lead manganite (PbMnO3) (#15) by r2SCAN => E_f -1.68 eV/atom
Li4Mn3Ti5O16 (#6) by r²SCAN+U => E_f -2.79 eV/atom
HfZr4N6 (#63) by PBEsol => E_f -1.76 eV/atom
perovskite calcium titanate (#62) by HSEsol => E_f -3.38 eV/atom [measured: formation enthalpy -1660.6 kJ/mol (298 K)]
Ti36CS36 (#187), without spin polarization by r2SCAN => E_f -1.50 eV/atom
WBe4Cd3Sn8P16 (#82) by r2SCAN => E_f -0.14 eV/atom
Hf2SiAs3 (P-4m2) by r2SCAN => E_f -0.81 eV/atom
half-Heusler LiAlSi by r2SCAN => E_f -0.25 eV/atom
Sc8SnSi7O28 (#8) by r²SCAN0 => E_f -3.41 eV/atom
Sm16IrZn7Sb32 (#121) by r²SCAN+rVV10 => E_f -0.85 eV/atom
SnV2O7 (#205) by r2SCAN => E_f -2.30 eV/atom
niobium oxynitride (NbON) (#109) by r2SCAN => E_f -1.90 eV/atom